AuGa₄Pd₃Sr₂ in P4̄m2, #115, neutral Au self-interstitial, supercell size: 30 atoms / DFT-r2SCAN / largest shift of a host atom 0.544 Å
Ga₂Mg₆N in Fm3̄m, #225, (111)-oriented surface, 5.0-Å-thick slab / DFT-HSE06 (remark: doubtful) / work function 3.96 eV
AlAsIn₂N₂ in Imm2, #44 / r2SCAN+SOC / formation energy -0.38 eV per atom
PbMn2I6 in C2/m / HSE06+D3 / largest spin moment on one atom 4.554 μB
Co₇Fe in P6̄m2, #187 / DFT-HSE06 / density of states within about 0.2 eV of the Fermi level 0.385 states/eV per atom / spin polarisation near the Fermi level -48.93 % / largest spin moment on one atom 3.034 μB
NbNi2Al3 in P4/mmm / DFT-r2SCAN / density of states within about 0.4 eV of the Fermi level 0.391 states/eV per atom
L12 Fe₃Ge, Ga-on-Ge substitution, 1/8 substitution / r2SCAN+rVV10 / density of states within about 0.4 eV of the Fermi level 0.459 states/eV per atom / spin polarisation near the Fermi level -2.39 % / net spin moment of the cell 61.39 μB / largest spin moment on one atom 2.704 μB
Fe3Al2B2 in Cmmm, (110) surface, 5.7 Å film / optB88-vdW / calculated band gap 0.00 eV
Nb2CrFe3 in P63/mmc / MACE-MPA-0 (machine-learned potential) / shear modulus (Hill average) 55.60 GPa / Young's modulus (Hill average) 150.0 GPa / elastic constant C11 236.8 GPa / elastic constant C12 129.7 GPa / elastic constant C13 117.6 GPa / elastic constant C33 290.2 GPa
CoCu₅Ni₄ in C2/m, #12 / DFT-PBEsol / shortest distance between two atoms 2.433 Å
Co₆NiTi in Fm3̄m, #225 / DFT (LDA) / calculated band gap 0.00 eV
CaClInO₂ in C2/m, #12 / MACE-MPA-0+D3(BJ) (machine-learned potential) / lowest optical phonon at the zone centre (negative if imaginary) 64.11 cm⁻¹